Calculated properties

Compound, Space group, Functional, Remark, Result
marcasite LiO2, -, DFT-r2SCAN, -, calculated least direct gap 0.57 eV
CuNBr, "P-3m1, No. 164", r²SCAN+D3, -, density 4.09 g/cm³; energy above competing phases -4 meV/atom
MnCoCuF6, "P21, No. 4", r²SCAN+U, -, largest atomic moment 4.16 μB; magnetisation 0.77 T; lead of parallel spins over the best other order -48 meV per magnetic atom
Mn3CrO4, P-42m, DFT-HSE06, -, band gap by HSE06 1.03 eV
LuRbTe2, "R-3m, No. 166", r²SCAN+rVV10, -, formation energy -1.6 eV per atom
ScAsO4·2H2O, "P21/c, No. 14", r²SCAN+rVV10, -, calculated least direct gap 5.29 eV
FeLiF3, "Fddd, No. 70", r²SCAN+U, the magnetic order is undecided, largest atomic moment 3.44 μB; magnetisation 0.79 T; lead of parallel spins over the best other order 0.0 meV per magnetic atom
NiCaO3, "Pnma, No. 62", r²SCAN+U, -, volume 10 Å³ per atom